Computed values

KNdSe2 [R-3m] by DFT-PBEsol => total magnetic moment per atom 0.8 μ_B/atom
cubic CdCoNiPb [F-43m] by r2SCAN-L => total magnetic moment per atom 0.4 μ_B/atom
Fe2InGe [Fm-3m] by DFT-PBEsol (remark: not the ground state) => total magnetic moment per atom 0.8 μ_B/atom
trigonal Fe2Ga2S5 [P-3m1] by rMS-RPBEl (remark: not the ground state) => total magnetic moment per atom 0.9 μ_B/atom
cubic ErMnCo4 [F-43m] by OFR2 => total magnetic moment per atom 2.1 μ_B/atom
cubic Ti2PdAg [Fm-3m] by DFT-HSE06 => total magnetic moment per atom 0.8 μ_B/atom
tetragonal Mn2GeS4 [I-42m] by DFT (LDA) => total magnetic moment per atom 0.0 μ_B/atom
hexagonal VMoS2Se2 [P-6m2] by DFT-PBEsol => total magnetic moment per atom 0.1 μ_B/atom
trigonal Au2CrO2 [P-3m1] by DFT-PBEsol => total magnetic moment per atom 0.5 μ_B/atom
tetragonal MnFe2Al3 [P4/mmm], at 8 GPa by WC => total magnetic moment per atom 0.5 μ_B/atom
tetragonal CoNi2 [I4/mmm], (001)-plane biaxial strain: +0.5% by DFT-PBEsol => total magnetic moment per atom 1.0 μ_B/atom
cubic Ba2RuInO6 [Fm-3m] by DFT (LDA) (remark: not the ground state) => total magnetic moment per atom 0.3 μ_B/atom
rhombohedral Hf3Co4Zn [R-3m] by DFT-HSE06 => total magnetic moment per atom 0.4 μ_B/atom
trigonal Mn5HgS2Te4 [P3m1], lattice fixed to that of Cd5HgS2Te4 by HISS => total magnetic moment per atom 2.1 μ_B/atom
trigonal Fe7Al2 [P-3m1], (0001)-plane biaxial strain: +3.6% by r2SCAN+rVV10 => total magnetic moment per atom 2.0 μ_B/atom
double perovskite Ba2ErTaO6 by PBEsol+SOC => total magnetic moment per atom 0.3 μ_B/atom